Simulation summary

According to DFT (r2SCAN), an O self-interstitial in o-hafnium dioxide (space group Pca21, #29) (net spin moment: 1 μB for charge +1, 0 μB for charge 0) (remark: one charge is never the lowest (negative U)) has a mass-weighted structural difference ΔQ = (Σ m_i ΔR_i²)^½ between charge states +1 and 0 of 2.80 amu^½ Å and a maximum ionic displacement between the +1 and 0 charge states of 0.25 Å.

According to hybrid DFT (HSE06), V_O with added Se near the a-SiO2/a-InGaZnO4 interface (1.3 Å deep in a-InGaZnO4, measured from interface 1) (remark: one site in one model; a metastable level; the glass itself may hold the carrier; the passivant doesn't stay bonded at the defect; includes a wider rearrangement of the stack; an unsure charge correction; this method missed its lab check) has a (+6/+5) charge transition level above the VBM of amorphous InGaZnO4 of 2.25 eV and a (+5/+4) charge transition level above the VBM of amorphous InGaZnO4 of 0.59 eV.

According to HSE06-D3(BJ)//r²SCAN+rVV10 with a ωB97M-V cluster correction, the etch step (*Ge)GeH(OH)2 + HCl(g) → *GeH + GeHCl(OH)2(g) (HCl breaking the last Ge-Ge back bond) on Ge(111) with a monolayer of H (one on each outermost Ge atom) (in-plane cell area of 1.25 nm²) (remark: r2SCAN+rVV10 missed its lab check on barriers) has an E_a (from the adsorbed state) of 1.68 eV, a ΔE‡ measured from the separated reactants of 1.36 eV and a backward barrier from the surface-bound products of 1.74 eV.

According to BEEF-vdW on rev-vdW-DF2 geometries, an ordered monolayer of the carboxylic acid C19H38O2 (R-COOH → RCOO* + H*, R = octadecyl, H* on a surface anion) on unfunctionalized AlN(10-10) (remark: not checked against measurements; a small difference, which magnifies errors) has an incremental reaction energy per added molecule (2.59 → 3.24 nm⁻², negative if exothermic) of -5.8 eV and an incremental reaction energy per added molecule (3.24 → 4.32 nm⁻², negative if exothermic) of -3.6 eV.

According to transition-state theory on HSE06-D3(BJ)//r²SCAN+rVV10 with a ωB97M-V cluster correction, the etch step (*O)2SiF2 + HCl(g) → (*O)SiClF2 + *OH (HCl breaking the Si-O back bond; once the site has reacted with 1 HF) on α-cristobalite SiO2(101) at 4.9 NH2/nm² (in-plane cell area of 1.63 nm²) (remark: r2SCAN+rVV10 missed its lab check on barriers; the surface is metastable, as it has a lower form) has a common logarithm of the rate in s⁻¹ per empty site for crossing the barrier from the gas at 1 Torr and 25 °C of -16.7, a common logarithm of the rate in s⁻¹ per empty site for crossing the barrier from the gas at 1 Torr and 250 °C of -8.7 and a common logarithm of the rate in s⁻¹ per empty site for crossing the barrier from the gas at 1 Torr and 600 °C of -4.3.

According to hybrid DFT (HSE06), Rh on Mg's site in MgO (space group Fm-3m) (charge +2, spin 1/2, about D4h symmetry, nucleus: Mg with 6 O at 2.05 to 2.15 Å, 3.03 Å from the atom with the most spin, mean of 4 alike) has a ²⁵Mg NQCC of -2.78 MHz, a η_Q of 0.22, a Voronoi atomic spin population ρ of 0.003 electrons, a PAW-sphere s spin population of the atom of 0.001 electrons and a p-orbital spin population in the atom's PAW sphere of 0.001 electrons.

At the rev-vdW-DF2 level, the band of the antisymmetric C-H stretch of CH3 bonded to C (2 modes per cell) at the reacting site after the step EtSH → SEt* + H* (EtSH dissociates at a bond to H) on clean Co(0001) (simulation cell of 0.8 nm²) (remark: not checked against measurements; the product may have lower forms) shows an infrared intensity per cell for polarization perpendicular to the surface of 8.9 km/mol.

According to DFT (r2SCAN), the C–Ta complex (C_O–Ta_Hf) in HZO (space group Pc, #7) (polar orthorhombic phase, Hf and Zr in alternate (001) planes, charge +3, at a 3-fold site of O, C1 symmetry, atom: the defect's C, with 2 O, 1 Ta and 1 Hf as neighbours) has an on-site IFC along the stiffest principal axis (rest of the lattice fixed) of 35.7 eV/Å², a self-force constant along the middle principal axis with the rest of the lattice frozen of 16.1 eV/Å² and a minimum principal value of the onsite force-constant tensor Φ_ii (all other atoms clamped) of 12.8 eV/Å².

According to r²SCAN+rVV10, a surface O atom (bonded to 2 Zr, and to C of the adsorbate; level with the adsorbate-free surface's top heavy atom) beside intact adsorbed acetone on bare monoclinic-phase ZrO2 (-111) substrate (at a coverage of 0.75/nm²) (remark: a bond of the surface opens) has a shortest O-Zr bond distance of 2.16 Å, a longest O–Zr bond length of 2.24 Å and an interatomic distance of the O-C bond (substrate to adsorbate) of 1.46 Å.

According to PBEsol on r²SCAN+rVV10 geometries, a shorted capacitor of polar (Pca21) Hf0.5Zr0.5O2 (001) between Mo(110) electrodes (8 cation planes thick, ordered alloy, bcc Mo strained to fit the film, abrupt single-domain model, polarization counted from cubic fluorite, with Sc in place of all the outermost cations and 1/2 O removed for each outermost cation at its top interface, at the top electrode) (remark: the same calculation in r2SCAN+rVV10 missed its lab check; includes any change in the interface's bonding) has an n-type SBH difference between polarization states (away from minus toward the electrode) of 1.60 eV.

According to LAK on r²SCAN geometries, an O atom (bonded to 3 In; 2.83 Å from the defect) at interstitial H (charge -1; as a hydroxyl; nearest metals Ga at 2.3 Å, In at 2.7 Å, In at 2.8 Å, In at 2.9 Å and In at 3.1 Å) in a-InGaO (In:Ga = 3:1) (remark: such values missed their lab check; a learned potential made the glass; metals trap two of the electrons, and in HSE06 such forms are almost never as stable as charge +1; includes a lasting rearrangement of the glass) has a ¹⁷O quadrupole coupling C_Q (eQV_zz/h) of 5.11 MHz.

According to DFT (r2SCAN), one Ar atom captured by the Ti monovacancy in titanium monocarbide (space group Fm-3m, #225) (Ar coordinated by 5 Ti and 9 C, host C displaced from the lattice sites) has a closest Ar-Ti contact of 2.42 Å, a closest Ar-C contact of 2.62 Å, a distance from Ar to the nearest ideal C lattice site (vacant) of 0.34 Å and a shortest Ar–V_Ti distance of 1.8 Å.